{"formula": "TiWAl6", "sg": "C2/m, no. 12", "xc": "PET-MAD-S 1.6 (machine-learned potential)", "heat of formation [eV/atom]": -0.34}